At the rev-vdW-DF2 level, Na2AgAs (space group Cmcm, no. 63) (remark: doubtful: it includes the strain energy of another functional's geometry) shows a formation energy of -0.3 eV/atom.
According to AM05, LiYS2 (space group I4_1/amd, no. 141) (remark: doubtful: it includes the strain energy of another functional's geometry) has a formation energy of -1.8 eV/atom.
According to HSE06, Au4Cu3 (space group I4/mmm, no. 139) has a formation energy of 0.0 eV/atom.
At the LDA level, ZrTiSb2O (space group C2/m, no. 12) (remark: doubtful: it includes the strain energy of another functional's geometry) shows a formation energy of -1.3 eV/atom.
According to LDA, CsKLuInCl6 (space group R3) (remark: doubtful: it includes the strain energy of another functional's geometry) has a formation energy of -2.0 eV/atom.
According to HSE06, HfV3N4 (space group I4/mmm, no. 139) has a formation energy of -1.1 eV/atom.
According to MACE-MPA-0 (machine-learned potential), CoNi3Mn2 (space group P3m1, no. 156) has a formation energy of 0.0 eV/atom.
According to rev-vdW-DF2, HfMoS2Te2 (space group P-6m2, no. 187) has a formation energy of -0.9 eV/atom.
According to rSCAN, AcZn2PAs4 (space group I-42m, no. 121) (remark: doubtful: it includes the strain energy of another functional's geometry) has a formation energy of -0.5 eV/atom.
According to PET-OMAD-S (machine-learned potential), CdPb2HgSTe3 (space group Pm) has a formation energy of -0.2 eV/atom.
According to LDA, In2SbBi (space group P-4m2, no. 115) has a formation energy of 0.0 eV/atom.
According to HSE06, CdBiP (space group I212121) has a formation energy of 0.0 eV/atom.
According to HSE06, Pb3SiGe4 (space group R3m, no. 160) has a formation energy of 0.3 eV/atom.
At the PBEsol level, ScAuAg (space group I4mm, no. 107) shows a formation energy of -0.6 eV/atom.
At the LDA level, K3Br2ClF6 (space group C2/m, no. 12) (remark: doubtful: it includes the strain energy of another functional's geometry) shows a formation energy of -2.0 eV/atom.
According to r2SCAN+rVV10, Be4Se3O (space group P-43m, no. 215) has a formation energy of -1.2 eV/atom.
According to optB88-vdW, Cs2LiBiCl6 (space group Fm-3m, no. 225) has a formation energy of -1.9 eV/atom.
According to r2SCAN, ZrCoZn (space group Cmcm, no. 63) has a formation energy of -0.3 eV/atom.
At the PET-OMat-S (machine-learned potential) level, Li2MgCdN2 (space group R3m, no. 160) shows a formation energy of -0.3 eV/atom.
According to HSE06, CdCu2ZnO4 (space group P-42m, no. 111) has a formation energy of -0.9 eV/atom.
According to LDA, Zr3Pt4As4 (space group I-42m, no. 121) (remark: doubtful: it includes the strain energy of another functional's geometry) has a formation energy of -0.8 eV/atom.
At the HSE06 level, MgZn5 (space group P-62m) (remark: doubtful: it includes the strain energy of another functional's geometry) shows a formation energy of 0.0 eV/atom.
According to r2SCAN, CsLiAg2Te2 (space group P-3m1, no. 164) has a formation energy of -0.7 eV/atom.
At the LDA level, ordered GeSe0.75S0.25 (space group Cm, no. 8) (remark: doubtful: it includes the strain energy of another functional's geometry) shows a formation energy of -0.1 eV/atom.